Simulation summary

* Y3As2Bi (P-3m1, No. 164), +0.8% (0001) biaxial strain: DFT-r2SCAN out-of-plane strain normal to (0001) -0.630 %
* NaGaTe2 (I4/mcm, No. 140): PET-OMAD-S (machine-learned potential) ΔHf -0.6 eV atom⁻¹
* ordered Cd0.25Zn0.75S0.75Te0.25 (P3m1, No. 156): r2SCAN+rVV10 CBM effective mass 0.16 m_e
* Tl3SbSe3 (R3m, No. 160): PET-OMAD-S (machine-learned potential) (remark: without LO-TO splitting) highest phonon wavenumber at q = 0 (without LO–TO splitting) 190 1/cm
* Ir3Au (Cmmm, No. 65), lattice parameters set to Pt3Au values: TM DOS within ~0.2 eV of EF 1.555 states/eV per atom
* Ti3Ru4Cu (R-3m, No. 166): DFT-PBEsol V/N 14 Å3/atom
* ordered ZnSe0.5S0.25Te0.25 (Cm, No. 8): DFT-HSE06 calculated electronic band gap 1.8 eV
* ZrV3C4 (Pm-3m, No. 221): PET-OMAD-S (machine-learned potential) K0 273 GPa